Calculated properties

crystal; system; method; remark; r_min(E = 1000 eV) [Å]; r_min(E = 3000 eV) [Å]
free pair of neutral oxygen and cadmium atoms; head-on impact, CM-frame energies, lowest electronic state obtained; scalar-relativistic ωB97M-V; not checked against measurements; 0.4595; 0.2973
free pair of neutral carbon and titanium atoms; head-on impact, CM-frame energies, lowest electronic state obtained; scalar-relativistic PBE0; not checked against measurements; 0.3261; 0.1984